First-principles data

Q: What does HSE06 give for Cd substituting for Ti in δ′-Ti2N (I41/amd) (1 in 20)?
A: The substitutional energy is 3.87 eV.

Task: estimate the MACE-MPA-0 (machine-learned potential) result for I replacing Te (ITe) (6-fold site) in hexagonal Sb2Te (sublattice concentration 1/12) (remark: doubtful: it includes the strain energy of another functional's geometry).
Answer: substitutional energy 0.13 eV

Task: estimate the MACE-MPA-0 (machine-learned potential) result for vanadium replacing Ti (site 2 of 3) in Ti10Ge7 (#162) (sublattice concentration 1/20).
Answer: substitutional energy 0.43 eV

Q: What does r2SCAN give for Li replacing Sn (LiSn) in IrSn2 (#225) (sublattice concentration 1/16)?
A: The substitutional energy is 0.02 eV.

Q: What does vdW-DF3-opt1 give for Au substituting for Cu in MgCu2SiSe4 (Pmn21) (1 in 8) (remark: doubtful: it includes the strain energy of another functional's geometry)?
A: The substitutional energy is 0.65 eV.

Task: estimate the rev-vdW-DF2 result for As substituting for Ge (next to 5 Ge, 2 Mo and 3 W) in WMo4Ge10 (Fmmm) (1 in 30) (remark: doubtful: it includes the strain energy of another functional's geometry).
Answer: substitutional energy 0.10 eV

Task: estimate the r2SCAN result for Cd replacing Al (CdAl) in johachidolite (CaAlB3O7) (sublattice concentration 1/4).
Answer: substitutional energy 7.71 eV

Q: What does r2SCAN give for In replacing Cu (InCu) in stannite Cu2ZnSiTe4 (#121) (sublattice concentration 1/8) (remark: doubtful)?
A: The substitutional energy is 1.50 eV.

Q: What does rVV10 give for Sb substituting for Sn (site 2 of 4) in TaSn4S6Se4 (P3m1) (1 in 12)?
A: The substitutional energy is 0.89 eV.

Task: estimate the SevenNet-l3i5 (machine-learned potential) result for Ag substituting for Cu in Cu2NiAsS4 (I-42m) (1 in 8).
Answer: substitutional energy 0.54 eV

Q: What does PET-MAD-S 1.6 (machine-learned potential) give for Sb replacing As (SbAs) (site 3 of 5) in Al2B4PAs5 (#8) (sublattice concentration 1/15)?
A: The substitutional energy is 0.87 eV.

Task: estimate the PET-MAD-S 1.6 (machine-learned potential) result for Zn replacing In (ZnIn) (site 2 of 4) in ordered BaIn2.5Ga1.5 (#21) (sublattice concentration 1/15).
Answer: substitutional energy 0.23 eV

Q: What does PET-OMat-S (machine-learned potential) give for Pb replacing In (PbIn) (6-fold site) in In3S4 (#141) (sublattice concentration 1/12)?
A: The substitutional energy is 0.01 eV.

Q: What does r2SCAN+rVV10 give for Ga replacing Al (GaAl) (13-fold site) in beta-Mn3Al9Si (sublattice concentration 1/18)?
A: The substitutional energy is 0.30 eV.

Q: What does HSE06 give for Hg substituting for Ga (site 2 of 3) in Ca2Zn3Ga4Si (C222) (1 in 12) (remark: doubtful)?
A: The substitutional energy is 0.30 eV.

Q: What does r2SCAN give for Sb replacing Te (SbTe) (site 6 of 6) in HfMo3Se2Te6 (#156) (sublattice concentration 1/24) (remark: doubtful: it includes the strain energy of another functional's geometry)?
A: The substitutional energy is 1.11 eV.

Q: What does PET-OMAD-S (machine-learned potential) give for In substituting for Pt in Pt2CuAl (P4/mmm) (1 in 16)?
A: The substitutional energy is 1.57 eV.

Task: estimate the HSE06+D3(BJ) result for Ga substituting for Ti in 1T-TiTe2 (P-3m1) (1 in 9).
Answer: substitutional energy 2.57 eV

Task: estimate the PBEsol result for Zn replacing Cd (ZnCd) in ordered Mg0.25Cd0.5Hg0.25Te (#38) (sublattice concentration 1/8).
Answer: substitutional energy 0.03 eV

Q: What does r2SCAN+rVV10 give for Br replacing F (BrF) (site 3 of 3) in Mg2AgF5 (#63) (sublattice concentration 1/30) (remark: doubtful: it includes the strain energy of another functional's geometry)?
A: The substitutional energy is 3.26 eV.

Task: estimate the r2SCAN result for Zr replacing Nb (ZrNb) in Nb2Cu3Al (#194) (sublattice concentration 1/12).
Answer: substitutional energy -0.41 eV

Q: What does MACE-MPA-0 (machine-learned potential) give for Si replacing Ti (SiTi) in beta-Ba2TiO4 (sublattice concentration 1/4)?
A: The substitutional energy is 0.45 eV.

Task: estimate the PBEsol result for Hf replacing Ti (HfTi) (14-fold site) in Ti3Ru (#123) (sublattice concentration 1/24).
Answer: substitutional energy 0.13 eV

Q: What does BEEF-vdW give for Sn substituting for In in Gd3InO6 (Cmc21) (1 in 4) (remark: doubtful: it includes the strain energy of another functional's geometry)?
A: The substitutional energy is 0.78 eV.

Task: estimate the PBEsol result for Ge substituting for Ga (site 1 of 4) in In4Ga4PSb7 (Pm) (1 in 8) (remark: doubtful).
Answer: substitutional energy 0.85 eV

Task: estimate the PBEsol result for Cd replacing Mn (CdMn) in CsMnF4 (#85) (sublattice concentration 1/4).
Answer: substitutional energy 1.34 eV

Task: estimate the HSE06 result for Pd replacing Pt (Pd_Pt) in V6PtIn (#200) (sublattice concentration 1/4).
Answer: substitutional energy 1.54 eV

Task: estimate the PBEsol result for Fe replacing Cu (FeCu) in Ca3Cu2Al7 (#12) (sublattice concentration 1/6).
Answer: substitutional energy 0.65 eV

Q: What does MACE-MPA-0 (machine-learned potential) give for Hg substituting for Tl in TlPdF3 (Pm-3m) (1 in 8)?
A: The substitutional energy is 2.15 eV.

Task: estimate the HSE06 result for Sb replacing Te (SbTe) (site 3 of 4) in Cd2ZnSeTe2 (#156) (sublattice concentration 1/16) (remark: doubtful: it includes the strain energy of another functional's geometry).
Answer: substitutional energy 1.76 eV

Q: What does PBEsol give for Cl replacing I (ClI) (site 1 of 2) in a sheet of ZrI2 (sublattice concentration 1/24)?
A: The substitutional energy is -0.79 eV.

Task: estimate the PET-OMat-S (machine-learned potential) result for Pd replacing Co (PdCo) (site 3 of 3) in Mn3Co4Pt (#115) (sublattice concentration 1/16).
Answer: substitutional energy 0.07 eV